Computed values

At the SG4 level, Nb<sub>6</sub>Mg<sub>3</sub>O<sub>11</sub> [P-3m1, no. 164] (under biaxial strain of +1.5% in the (10-10) plane, other dimensions fixed) shows a theoretical smallest direct gap of 0.689 eV.
At the r2SCAN meta-GGA level, NiPtNb<sub>2</sub> [P2<sub>1</sub>/m, no. 11] shows a volume of 15.3 A^3/atom.
According to rev-vdW-DF2, Zr<sub>2</sub>Hf<sub>2</sub>S<sub>5</sub>Se<sub>3</sub> [Pm, no. 6] has a theoretical energy gap of 0.35 eV.
At the DFT-LDA level, WMnC<sub>2</sub> [P6<sub>3</sub>/mmc, no. 194] (in the MnWN<sub>2</sub> lattice) shows a magnetic moment per atom of 0.00 μB per atom.
At the optB88-vdW level, orthorhombic lanthanum tantalate (remark: doubtful: it includes the strain energy of another functional's geometry) shows a ΔH<sub>f</sub> of -3.56 eV atom⁻¹.
According to HSE06 hybrid DFT, AlAgPtRh [F-43m, no. 216] (remark: without LO-TO splitting) has a highest-frequency Γ mode without LO–TO splitting of 208 cm^-1.
At the DFT (PBEsol) level, CdHg2Zn2S5 [R3m] shows an electron band mass of 0.06 m0.
According to rev-vdW-DF2, NbPt4S6Se4 [P3m1] has a volume of 19.7 A^3/atom.
According to WC, tantalum monocarbide (TaC) [P6<sub>3</sub>/mmc, no. 194] (B4-type starting model) (remark: doubtful: it includes the strain energy of another functional's geometry) has a ΔE relative to the B1 phase of 207.7 meV per atom.
According to r2SCAN meta-GGA, Ti<sub>3</sub>HfSi<sub>2</sub>Ge<sub>2</sub> [Pm, no. 6] (under uniaxial strain of +1.5% in the [001] direction) has a cell length a of 5.092 Å, a b lattice parameter of 3.695 Å, a c lattice constant of 6.817 Å, a density ρ of 6.778 g/cm3, a mean distance to the closest neighbouring atom of 2.545 Å and a shortest center-to-vertex distance in the Si coordination polyhedron of 2.400 Å.
At the DFT-LDA level, BaAu3Cu2 [P6/mmm] shows a volume of 18.7 A^3/atom.
At the HSE06 hybrid DFT level, LaBaNaBr<sub>6</sub> [P3, no. 143] (ε<sub>biax</sub> = -1% in the (0001) plane) shows a cell length a of 8.100 Å, a c lattice constant of 4.850 Å, a density ρ of 4.691 g/cm3, a mean distance to the closest neighbouring atom of 3.093 Å, a shortest center-to-vertex distance in the La coordination polyhedron of 3.086 Å and a longest La bond length in the first coordination shell of 3.207 Å.
At the DFT (PBEsol) level, Pt<sub>4</sub>WMo [C2/m, no. 12] (ε<sub>biax</sub> = +1.6% in the (100) plane) shows a DOS near E<sub>F</sub> (about ±0.2 eV) of 0.583 states/eV per atom, a strain energy E<sub>s</sub> of 14.31 meV per atom and a mean biaxial stress (tension positive) of 9.237 GPa.
According to N12, Y3Ir [Cmcm] has a volume of 26.2 A^3/atom.
According to HSE03, Ba<sub>4</sub>SbTe<sub>2</sub>I [P2, no. 3] (remark: doubtful: it includes the strain energy of another functional's geometry) has an energy relative to the ordered I4/mmm structure of -2.906 meV per atom.
At the SCAN level, SnCrSrBaO<sub>6</sub> [F-43m, no. 216] shows a magnetic moment per atom of 0.20 μB per atom.